| Compound | Space group | System | Theory | Result |
|---|---|---|---|---|
| GeSi₅C₂ | Amm2 | under 1.5 GPa | vdW-DF3-opt2 | density of states within about 0.2 eV of the Fermi level 0.110 states/eV per atom |
| In₅N₃P₂ | R3̄m | - | rMS-RPBEl | density of states within about 0.2 eV of the Fermi level 0.227 states/eV per atom |
| Ni₃In₂Au | P6/mmm | - | AM05 | density of states within about 0.2 eV of the Fermi level 0.796 states/eV per atom |
| Sc4Co | I4/m | - | r2SCAN+rVV10 | density of states within about 0.2 eV of the Fermi level 1.093 states/eV per atom |
| LaPt4Al3 | R-3m | +0.75% biaxial strain in the (11-20) plane | HSE | density of states within about 0.2 eV of the Fermi level 0.235 states/eV per atom; energy relative to the unstrained cell 1.278 meV/atom; mean in-plane stress, positive in tension 1.506 GPa |
| Nb2GaC MAX phase | P63/mmc | +2.4% biaxial strain in the (10-10) plane, other dimensions held | r²SCAN | density of states within about 0.2 eV of the Fermi level 0.444 states/eV per atom; energy relative to the unstrained cell 21.69 meV/atom; mean in-plane stress, positive in tension 9.428 GPa |
| HfZr₄Cu | P4/mmm | with the lattice vectors of HfZr₄Ag | GGA-PBEsol | density of states within about 0.2 eV of the Fermi level 1.141 states/eV per atom |
| BaSrAg₂Ga₂ | P3̄m1 | - | LDA | density of states within about 0.2 eV of the Fermi level 0.829 states/eV per atom |
| Nb₅Mo₃ | P4/mmm | under 1.5 GPa | r²SCAN | density of states within about 0.2 eV of the Fermi level 0.751 states/eV per atom |
| Cu₃Se₂ | R32 | with the lattice vectors of Pd₃Se₂ | HSE03 | density of states within about 0.2 eV of the Fermi level 0.854 states/eV per atom |
| TiIrCuAl₆ | P4mm | - | SCAN | density of states within about 0.2 eV of the Fermi level 0.383 states/eV per atom |
| AuAgZn₂ | Fm3̄m | - | rSCAN | density of states within about 0.2 eV of the Fermi level 0.227 states/eV per atom; mean Fermi velocity 14.93 10⁵ m/s |
| PdAl₂ | Fm3̄m | ε_biax = +1.2% in the (001) plane | optPBE-vdW | density of states within about 0.2 eV of the Fermi level 0.396 states/eV per atom; mean Fermi velocity 10.40 10⁵ m/s; energy relative to the unstrained cell 1.978 meV/atom; mean in-plane stress, positive in tension 1.504 GPa |
| Ag | Fm-3m | +3% biaxial strain in the (111) plane, other dimensions held | HSE | density of states within about 0.2 eV of the Fermi level 0.242 states/eV per atom; mean Fermi velocity 16.00 10⁵ m/s |
| Pt₃Ag₂Cu | P3̄m1 | - | r²SCAN | density of states within about 0.2 eV of the Fermi level 0.394 states/eV per atom |
| Hf₄Nb₄ZnIn | Cmmm | - | r2SCAN+rVV10 | density of states within about 0.2 eV of the Fermi level 0.925 states/eV per atom |
| ZrTaSnS₆ | P3m1 | under 3 GPa | HSE06+D3(BJ) | density of states within about 0.2 eV of the Fermi level 0.220 states/eV per atom |
| HfZr₃O | Pm3̄m | - | TM | density of states within about 0.2 eV of the Fermi level 0.743 states/eV per atom |
| γ′-Fe₃PdN | - | - | r²SCAN | density of states within about 0.2 eV of the Fermi level 0.639 states/eV per atom; spin polarisation near the Fermi level -78.97 %; largest spin moment on one atom 2.809 μB |
| MoAs₂ | C2/m | C2 before optimization | MS0 | density of states within about 0.2 eV of the Fermi level 0.317 states/eV per atom |
| Hf₂ZrAl | P4/mmm | - | r²SCAN | density of states within about 0.2 eV of the Fermi level 0.770 states/eV per atom; mean Fermi velocity 2.816 10⁵ m/s; Drude plasma energy (mean over directions) 3.682 eV; Drude plasma energy (in the basal plane) 3.593 eV; Drude plasma energy (along c) 3.855 eV; resistivity times mean free path, ρλ (mean over directions) 14.11 10⁻¹⁶ Ω m² |
| HfAlC₂ | P4/mmm | -1.2% uniaxial strain parallel to [001] | HSE | density of states within about 0.2 eV of the Fermi level 0.508 states/eV per atom; mean Fermi velocity 4.837 10⁵ m/s; energy relative to the unstrained cell 1.921 meV/atom; uniaxial stress, positive in tension -4.451 GPa |
| TaNb2Au6 | R-3m | - | optB88-vdW | density of states within about 0.2 eV of the Fermi level 0.315 states/eV per atom |
| Ta₂RhNiCu₂Al₂ | P4̄m2 | - | r2SCAN+rVV10 | density of states within about 0.2 eV of the Fermi level 0.315 states/eV per atom |